Calculated properties

LDA gives hexagonal CuKAs in P63/mmc, No. 194 a formation energy of -0.16 eV atom⁻¹.
PBE gives monoclinic AlGa3As3Sb in Pm, No. 6 (remark: doubtful: it includes the strain energy of another functional's geometry) a formation energy of -0.29 eV atom⁻¹.
LDA predicts that trigonal GaIn2As3 in P3m1, No. 156 (ordered P3m1 structure with 33% unlike-atom pairs) has a formation energy of -0.21 eV atom⁻¹.
PBE gives Li2TaNbO6 in R3 (R3 order with 23% unlike pairs) (remark: doubtful: it includes the strain energy of another functional's geometry) a formation energy of -2.49 eV atom⁻¹.
RPBE predicts that orthorhombic CuBF4 in Cmcm, No. 63 (remark: doubtful: it includes the strain energy of another functional's geometry) has a formation energy of -2.14 eV atom⁻¹.
MACE-MPA-0 (machine-learned potential) gives orthorhombic Zn2CoTe3 in Imm2, No. 44 a formation energy of -0.24 eV atom⁻¹.
r2SCAN gives orthorhombic Al6Cu2Ru in Cmcm, No. 63 (remark: doubtful: it includes the strain energy of another functional's geometry) a formation energy of -0.25 eV atom⁻¹.
r2SCAN gives TiVSi2 in Cmmm (remark: doubtful: it includes the strain energy of another functional's geometry) a formation energy of -0.41 eV atom⁻¹.
PBEsol predicts that tetragonal Co6TaTi in P4/mmm, No. 123 (remark: doubtful: it includes the strain energy of another functional's geometry) has a formation energy of -0.27 eV atom⁻¹.
PBE gives orthorhombic HfZrSr2O6 in Pmm2, No. 25 (remark: doubtful: it includes the strain energy of another functional's geometry) a formation energy of -3.32 eV atom⁻¹.
LAK gives tetragonal Zr2SrBaO6 in P4/mmm, No. 123 (remark: doubtful: it includes the strain energy of another functional's geometry) a formation energy of -3.64 eV atom⁻¹.
PBE predicts that orthorhombic Sn3Co3K in Pmmn, No. 59 has a formation energy of 0.16 eV atom⁻¹.
PET-OMat-S (machine-learned potential) predicts that orthorhombic In8AuPd in C222, No. 21 has a formation energy of -0.18 eV atom⁻¹.
r2SCAN gives GaB3N2P2 in Pmm2 (remark: doubtful: it includes the strain energy of another functional's geometry) a formation energy of -0.12 eV atom⁻¹.
PET-OMAD-S (machine-learned potential) predicts that rhombohedral HgNa4P2 in R-3m, No. 166 has a formation energy of -0.35 eV atom⁻¹.
PET-OMAD-S (machine-learned potential) predicts that Lu2CH2 in I-4m2 has a formation energy of -0.12 eV atom⁻¹.
PET-OMat-S (machine-learned potential) gives Ta2TiC3 in I4/mmm a formation energy of -0.77 eV atom⁻¹.
PET-OMat-S (machine-learned potential) gives monoclinic GeHf2N4 in Pm, No. 6 a formation energy of -1.03 eV atom⁻¹.
SevenNet-0 (machine-learned potential) gives orthorhombic Sn2Cu3Ni3 in Pmm2, No. 25 a formation energy of -0.10 eV atom⁻¹.
PBE predicts that orthorhombic NiCo2Ag in Pmm2, No. 25 has a formation energy of 0.31 eV atom⁻¹.
r2SCAN predicts that tetragonal PbTiBa2O6 in P4/mmm, No. 123 has a formation energy of -2.63 eV atom⁻¹.
PBEsol gives delta-Ni2Al3 (remark: doubtful: it includes the strain energy of another functional's geometry) a formation energy of -0.61 eV atom⁻¹. As measured, it has a formation enthalpy of -282.4 kJ/mol (hexagonal, 298 K).
LDA predicts that hexagonal Nb5P6 in P63/mcm, No. 193 has a formation energy of -0.75 eV atom⁻¹.
PET-MAD-S 1.6 (machine-learned potential) predicts that rhombohedral SnSi6Ge7 in R3m, No. 160 has a formation energy of 0.04 eV atom⁻¹.